Calculations on amorphous Ta4N with one Ta atom replaced by Cu (arithmetic mean over sites) with PBEsol on r2SCAN geometries (remark: not checked against measurements; a learned potential made the glass) yield a substitutional energy with respect to bulk copper and bulk tantalum of 1.04 eV.

With BEEF-vdW on rescaled rev-vdW-DF2 geometries, we obtain for Mo in place of one Ta atom in the top plane of the Ta(110) surface (remark: the same calculation in rev-vdW-DF2 missed its lab check on pure metals) an E_f(Mo_Ta) with respect to solid Mo and Ta of -0.23 eV and a segregation energy relative to the equivalent site 4.6 Å below the surface (negative if this site is favored) of 0.15 eV.

Calculations on one Hf atom filling a single Sc vacancy 2.6 Å beneath the Al/Sc-terminated (111) facet of Al3Sc with RPBE on rescaled rev-vdW-DF2 geometries (remark: the same calculation in rev-vdW-DF2 missed its lab check on pure metals) yield an E_f(Hf_Sc) with respect to solid Hf and Sc of 0.10 eV and a segregation energy relative to the equivalent site 4.9 Å below the surface (negative if this site is favored) of -0.01 eV.

With RPBE on rescaled rev-vdW-DF2 geometries, we obtain for Cl in place of one Si atom 0.6 Å below the Si-terminated hexagonal MoSi2(10-11) surface (optimized geometry has Cl off its nominal site) (remark: the same calculation in rev-vdW-DF2 missed its lab check on pure metals) a substitution energy ΔE_sub (Cl source: HCl gas minus 0.5 H2, Si sink: solid Si) of 0.26 eV and a segregation energy relative to the equivalent site 4.5 Å below the surface (negative if this site is favored) of -4.55 eV.

Calculations on substitutional Zn at the Ti site 4.7 Å below the Si-terminated C54-TiSi2(111) surface (indices refer to a cell with a < b < c) with r2SCAN+rVV10 on rescaled rev-vdW-DF2 geometries (remark: the same calculation in rev-vdW-DF2 missed its lab check on pure metals; the clean surface is partly reconstructed) yield an E_f(Zn_Ti) with respect to solid Zn and Ti of 3.62 eV.

With BEEF-vdW on rescaled rev-vdW-DF2 geometries, we obtain for a single B-for-Ta substitution 0.8 Å under the terminating Si plane of TaSi2(10-12) (optimized geometry has B off its nominal site) (remark: the same calculation in rev-vdW-DF2 missed its lab check on pure metals; a host atom moved far off its site; metastable, as the impurity lies lower away from the site) a formation energy of substitutional B at the Ta site relative to BH3(g) − 3/2 H2(g) and Ta(s) of 2.24 eV.

Calculations on a single W-for-Mo substitution 2.4 Å under the terminating Si plane of Mo3Si(110) with BEEF-vdW on rescaled rev-vdW-DF2 geometries (remark: the same calculation in rev-vdW-DF2 missed its lab check on pure metals) yield an E_f(W_Mo) with respect to solid W and Mo of 0.31 eV and a segregation energy relative to the equivalent site 4.1 Å below the surface (negative if this site is favored) of -0.05 eV.

With BEEF-vdW on rescaled rev-vdW-DF2 geometries, we obtain for a single Cl-for-Zr substitution 4.6 Å under the terminating Si plane of ZrSi2(021) (axes c < a < b, Cl relaxes off the site) (remark: the same calculation in rev-vdW-DF2 missed its lab check on pure metals) a substitution energy ΔE_sub (Cl source: HCl gas minus 0.5 H2, Zr sink: solid Zr) of 5.61 eV.

With BEEF-vdW on rescaled rev-vdW-DF2 geometries, we obtain for As-doped Ir(111) (one substitutional As in the topmost layer) (optimized geometry has As off its nominal site) (remark: the same calculation in rev-vdW-DF2 missed its lab check on pure metals) a formation energy of substitutional As at the Ir site relative to AsH3(g) − 3/2 H2(g) and Ir(s) of -0.95 eV and a segregation energy relative to the equivalent site 4.4 Å below the surface (negative if this site is favored) of -1.73 eV.

Calculations on one I atom filling a single Ti vacancy 3.8 Å beneath the Si/Ti-terminated (0001) facet of Ti5Si3 with r2SCAN+rVV10 on rescaled rev-vdW-DF2 geometries (remark: the same calculation in rev-vdW-DF2 missed its lab check on pure metals; the slab may have a lower magnetic state) yield a substitution energy ΔE_sub (I source: HI gas minus 0.5 H2, Ti sink: solid Ti) of 5.96 eV.

With r2SCAN+rVV10 on rescaled rev-vdW-DF2 geometries, we obtain for a single Ga-for-Nb substitution 4.1 Å under the terminating Si plane of NbSi2(10-12) (remark: the same calculation in rev-vdW-DF2 missed its lab check on pure metals) a formation energy of substitutional Ga at the Nb site relative to GaH3(g) − 3/2 H2(g) and Nb(s) of 2.63 eV.

Calculations on Al in place of one Nb atom 2.2 Å below the Nb(110) surface with r2SCAN+rVV10 on rescaled rev-vdW-DF2 geometries (remark: the same calculation in rev-vdW-DF2 missed its lab check on pure metals) yield an E_f(Al_Nb) with respect to solid Al and Nb of -0.58 eV and a segregation energy relative to the equivalent site 4.6 Å below the surface (negative if this site is favored) of 0.24 eV.